[HSE06 hybrid DFT] ordered In₀.₁₂₅Al₀.₈₇₅N [Cm], substitutional As impurity at the In site, an ordered alloy: shortest As–N separation, defect charge +2 = 1.80 angstrom, magnitude of the As displacement from its lattice site for defect charge +2 = 0.03 angstrom, shortest As–N separation, defect charge 0 = 1.90 angstrom, magnitude of the As displacement from its lattice site for defect charge 0 = 0.02 angstrom
[r²SCAN+rVV10] h-BN [P63/mmc], As on B's site: shortest As–N separation, defect charge -2 = 1.86 angstrom, magnitude of the As displacement from its lattice site for defect charge -2 = 1.09 angstrom